Crystal, Space group, Method, Formation energy [eV/atom], experiment
hexagonal BeIrLu, P6_3/mmc, r2SCAN, -0.74, -
AgBiOS, P4/nmm, HSE06+D3, -0.68, -
orthorhombic AuIn2, Cmce, r2SCAN, -0.27, AuIn2 (Fm-3m): formation enthalpy = -18 kcal/mol (298.15 K)
LuHfN, P4/nmm, r2SCAN, -1.33, -
monoclinic F6HgMg2, C2/m, HSE06, -2.94, -
monoclinic Cu2Mn3Na2O10, C2/m, r2SCAN+U, -1.53, -
monoclinic Zn2(OH)4·3H2O, C2, r2SCAN, -1.13, -
monoclinic Ba3KMgSb3, Pm, HSE06, -0.97, -
Ca3CoNi8, R-3m, r2SCAN, -0.06, -
LaMoSbO6, P-421m, r2SCAN+rVV10, -2.46, -
tetragonal HLuO2, -, HSE06, -2.71, -
monoclinic FeO6SbSr2, P2_1/c, PBE, -2.05, -
rhombohedral Ca3MoO6, R-3, r2SCAN, -2.94, -
cubic Rh3Zn, Pm-3n, r2SCAN, 0.06, -
cubic ordered K0.5Na0.5MoO3, Fm-3m, PBE, -2.02, -
Be18Al2SiC11, P-3m1, r2SCAN, -0.26, -
12R-Cs2F6FeNa, R-3m, PBE, -2.61, -
AgCuI2, P-4m2, r2SCAN+rVV10, -0.20, -
CsCl-type LiPd, Pm-3m, PBE, -0.42, -
monoclinic LiMnNaO3, C2/m, r2SCAN+U, -2.07, -
orthorhombic BaCoN, Pnma, r2SCAN, -0.53, -
orthorhombic LiO3Sb, Pnna, r2SCAN, -1.85, -
monoclinic Co2O3, C2/m, r2SCAN+U, -1.06, -
tetragonal ordered AlAs0.5P0.5, P-4m2, r2SCAN, -0.68, -
tetragonal InTe2Tl, I4/mcm, PBE, -0.37, -
orthorhombic Cl14Cs2La3Y, Cmcm, r2SCAN, -2.65, -
tetragonal Mg2PtZr7, P4mm, r2SCAN, -0.21, -
orthorhombic Be2F7Sc, Cmmm, PBE, -3.52, -
MnTaBr6, Pnnm, r2SCAN+U+rVV10, -1.07, -
cubic GeNbNi2, Fm-3m, r2SCAN, -0.23, -
rhombohedral AgNi4O5, R-3m, r2SCAN, -1.00, -
trigonal FeHMgO3, P-3m1, r2SCAN+rVV10, -1.97, -